Calculated properties

Calculations on Ba2SmMoO6 [#2] with r2SCAN+U and HSE06 yield an ε(0) of 37.1.

With DFT (r2SCAN), we obtain for AgAlSi3O8 [#2] an ε(0) of 6.2.

With DFT (r2SCAN), we obtain for Ba2Zn3As2O2 [#139] an ε(0) of 22.5.

Calculations on Sr2ScAlO5 [#46] with DFT (r2SCAN) yield an ε(0) of 16.4.

Calculations on bismuth orthoniobate [#15] with DFT (r2SCAN) yield an ε(0) of 60.0. In experiments on BiNbO4 (Pnna), the static permittivity is 41 (ceramic, sintered at 920 C with ZnO-B2O3 aid, microwave frequency).

Calculations on Sr2NbVO6 [I4/m] with r2SCAN+U and HSE06 yield an ε(0) of 29.3.

With DFT (r2SCAN), we obtain for parawollastonite (monocalcium silicate) [#14] an ε(0) of 7.0. When CaSiO3 (wollastonite, P-1) is measured, the static permittivity is 6.17 (293 K).

With DFT (r2SCAN), we obtain for aeschynite-type calcium metatantalate an ε(0) of 40.1. In the lab, CaTa2O6 (phase not stated) shows a static permittivity of 21.2 (microwave dielectric ceramic).

With r2SCAN+U+rVV10 and HSE06, we obtain for vanadium dibromide [#164] an ε(0) of 4.7.

Calculations on VCoGe [F-43m] with DFT (r2SCAN) yield an ε(0) of 40.1.

With r2SCAN and r2SCAN+rVV10, we obtain for Ba4OI6 [#186] an ε(0) of 8.4.

Calculations on dichromium pentafluoride [#15] with r2SCAN+U and HSE06 yield an ε(0) of 5.4.

Calculations on glaserite-type K3LuV2O8 with DFT (r2SCAN) yield an ε(0) of 13.6.

Calculations on NH4NaSO4·2H2O [#19] with r2SCAN and r2SCAN+rVV10 yield an ε(0) of 4.9.

With DFT (r2SCAN), we obtain for huntite-type thulium aluminium borate an ε(0) of 9.9.

With r2SCAN+U and HSE06, we obtain for CaFeSbO5 [#15] an ε(0) of 13.1.